First-principles data

crystal; space group; system; theory; remark; result
Na2HgPb; Cmcm; -; r2SCAN; -; "size of the Hg NMR quadrupolar coupling CQ 392 MHz; highest-frequency Hg NQR line 198 MHz"
Ga3Ca2Ba2; C2/m; -; r2SCAN; -; "size of the Ca NMR quadrupolar coupling CQ 2.91 MHz; highest-frequency Ca NQR line 0.623 MHz"
IrMgCl6; C2; -; r²SCAN+rVV10; -; "size of the Ir NMR quadrupolar coupling CQ 108 MHz; highest-frequency Ir NQR line 54.6 MHz"
AuNb3Ta2; P4/mmm; 197Au Mössbauer spectrum; r2SCAN; -; "ΔEQ(Au) -1.45 mm/s; electric field gradient (EFG) Vzz at gold nuclei -13.6 ×10²¹ V/m²; EFG asymmetry parameter η at the Au site 0.00"
V2Sr2O7; C2/m; point defect F_{O}, site 4i at 0.37 0 0.71; r²SCAN with HSE06 band edges; further charges may be stable; classical hole capture barrier (q = 0) 1.08 eV
Au2Ni7La3; R-3m; 197Au Mössbauer spectrum; r2SCAN; -; "ΔEQ(Au) -3.10 mm/s; electric field gradient (EFG) Vzz at gold nuclei -29.2 ×10²¹ V/m²; EFG asymmetry parameter η at the Au site 0.00"
Zn2Ba2Sb2O; P6_3/mmc; -; r²SCAN with spin–orbit coupling; The undoped crystal's own electrons and holes change the coefficient by 10 μV/K or more up to 10¹⁹ per cm³ at 900 K, and the second set's often at heavier doping and lower temperature too. Those values hang on the gap, and on giving electrons and holes the same relaxation time. r2SCAN usually makes a gap too narrow. HSE06 gives these bands a gap of 0.85 eV; ni at 300 K 2.7e+13 cm^-3
NbCoTe2; P2_1/c; -; r²SCAN with spin–orbit coupling; -; "magnetic anisotropy energy density 0.61 MJ/m³; magneto-crystalline anisotropy energy E_MCA 0.34 meV per magnetic atom"